DFT results

crystal  space group  case  method  result
(11-20) Ti₂NAs surface  R3m, No. 160  4.7 Å film  DFT (PBEsol)  surface energy 2.02 J m-2
(110) Ru₃NbTaTi surface  P4mm, No. 99  8.6 Å film  HSE06 hybrid DFT  E_vac − EF 4.72 eV